Within r2SCAN+U, a statistically disordered mixed crystal of LaV₀.₁₂₅Sc₀.₈₇₅O₃ (space group Pnma) is found to have a mean nearest neighbour distances (V–O) of 2.04 Å and a mean nearest neighbour distances (Sc–O) of 2.10 Å.

A random alloy of Ca0.75Y0.25VO3 (space group Pnma) was studied in r2SCAN+U, where its mean nearest neighbour distances (Ca–O) equals 2.49 Å and its mean nearest neighbour distances (Y–O) equals 2.42 Å.

A statistically disordered mixed crystal of CdSi(As₀.₇₅P₀.₂₅)₂ (space group I-42d) was studied in r2SCAN, where its mean nearest neighbour distances (Cd–As) equals 2.64 Å, its mean nearest neighbour distances (Cd–P) equals 2.58 Å, its mean nearest neighbour distances (Si–As) equals 2.36 Å and its mean nearest neighbour distances (Si–P) equals 2.27 Å.

Within r2SCAN, a statistically disordered mixed crystal of Sc(Ru₀.₂₅Mn₀.₇₅)₂ (space group P6₃/mmc) is found to have a mean nearest neighbour distances (Ru–Ru) of 2.66 Å, a mean nearest neighbour distances (Ru–Mn) of 2.59 Å and a mean nearest neighbour distances (Mn–Mn) of 2.61 Å.

A statistically disordered mixed crystal of BP₀.₇₆₂As₀.₂₃₈O₄ (space group I-4) was studied in r2SCAN, where its mean nearest neighbour distances (P–O) equals 1.53 Å and its mean nearest neighbour distances (As–O) equals 1.68 Å.

A statistically disordered mixed crystal of Fe₀.₂₅Cd₀.₇₅Pt (space group P4/mmm) was studied in r2SCAN, where its mean nearest neighbour distances (Fe–Fe) equals 2.88 Å, its mean nearest neighbour distances (Fe–Cd) equals 2.98 Å, its mean nearest neighbour distances (Fe–Pt) equals 2.73 Å, its mean nearest neighbour distances (Cd–Cd) equals 2.94 Å and its mean nearest neighbour distances (Cd–Pt) equals 2.83 Å.

A random alloy of PtCu2.25Fe0.75 (space group Pm-3m) was studied in r2SCAN, where its mean nearest neighbour distances (Pt–Cu) equals 2.62 Å, its mean nearest neighbour distances (Pt–Fe) equals 2.61 Å, its mean nearest neighbour distances (Cu–Cu) equals 2.61 Å, its mean nearest neighbour distances (Cu–Fe) equals 2.64 Å and its mean nearest neighbour distances (Fe–Fe) equals 2.61 Å.

A statistically disordered mixed crystal of Hf(S₀.₁₁₁Se₀.₈₈₉)₂ (space group P-3m1) was studied in r2SCAN+rVV10, where its mean nearest neighbour distances (Hf–S) equals 2.54 Å and its mean nearest neighbour distances (Hf–Se) equals 2.67 Å.

Within r2SCAN+rVV10, a statistically disordered mixed crystal of InPSb (Sb content 51.1%) (space group F-43m) is found to have a mean nearest neighbour distances (In–P) of 2.59 Å and a mean nearest neighbour distances (In–Sb) of 2.79 Å.

Within r2SCAN, a statistically disordered mixed crystal of ZnGe(As₀.₇₅P₀.₂₅)₂ (space group I-42d) is found to have a mean nearest neighbour distances (Zn–As) of 2.45 Å, a mean nearest neighbour distances (Zn–P) of 2.37 Å, a mean nearest neighbour distances (Ge–As) of 2.43 Å and a mean nearest neighbour distances (Ge–P) of 2.36 Å.

A statistically disordered mixed crystal of Nb₃Te₀.₇₅Au₀.₂₅ (space group Pm-3n) was studied in r2SCAN, where its mean nearest neighbour distances (Nb–Te) equals 2.94 Å and its mean nearest neighbour distances (Nb–Au) equals 2.93 Å.

Within r2SCAN+U, a statistically disordered mixed crystal of Ta₂V₀.₀₈₃Mg₀.₉₁₇O₆ (space group P4₂/mnm) is found to have a mean nearest neighbour distances (V–O) of 2.11 Å and a mean nearest neighbour distances (Mg–O) of 2.10 Å.